r²SCAN predicts that Ba2TaNb4O9 in P4/mmm, no. 123 has a bulk modulus of 194 GPa.